First-principles data

Within hybrid DFT (HSE06), the monoclinic scandium(III) selenide (010) surface (space group No. 11) (13.3 Å thick layer) is found to have a surface energy σ of 0.7 J m⁻².